Calculations on orthorhombic PbSn$_3$Si$_2$ [No. 44] ((100)-plane biaxial strain: +1.2%) with PET-OMat-S (machine-learned potential) yield an energy relative to the unstrained cell of 2.131 meV/atom and a mean in-plane stress, positive in tension of 0.883 GPa. Calculations on triclinic CsSiS$_3$ [No. 2] (-1.5% [100] uniaxial strain) with optB88-vdW yield an energy relative to the unstrained cell of 1.516 meV/atom and a uniaxial stress, positive in tension of -1.122 GPa. Calculations on cubic NbAlPb$_2$O$_6$ [No. 225] (+2.4% [001]/[110] shear strain) with r2SCAN+rVV10 yield an energy relative to the unstrained cell of 2.517 meV/atom and a shear stress of 2.806 GPa. Calculations on tetragonal GeSi$_2$ [No. 119] ((001)-plane biaxial strain: -1%) with LDA yield an energy relative to the unstrained cell of 2.110 meV/atom and a mean in-plane stress, positive in tension of -1.664 GPa. With LDA, we obtain for tetragonal Bi$_2$O$_2$Se (bismuth oxyselenide) [No. 139] ((100)-plane biaxial strain: +3%) an energy relative to the unstrained cell of 14.82 meV/atom and a mean in-plane stress, positive in tension of 4.180 GPa. Calculations on WO3 [P21/c] (+1.2% shear strain between [001] and [010]) with PET-OMat-S (machine-learned potential) (remark: doubtful) yield an energy relative to the unstrained cell of 0.741 meV/atom and a shear stress of 0.863 GPa. With r²SCAN, we obtain for LaSc5O9 [Cm] (-2.4% uniaxial strain along [010], other dimensions held) an energy relative to the unstrained cell of 6.631 meV/atom and a uniaxial stress, positive in tension of -7.553 GPa. With r2SCAN+rVV10, we obtain for layered lithium cobaltate [No. 166] (+2.4% [1$\bar{1}$00] uniaxial strain) an energy relative to the unstrained cell of 5.038 meV/atom and a uniaxial stress, positive in tension of 8.504 GPa.